DFT results

DFT (LDA) gives LiZrRhSi in F-43m an electron effective mass of 0.44 electron masses.

r²SCAN+rVV10 gives InBN2 in C2/m an electron effective mass of 0.25 electron masses.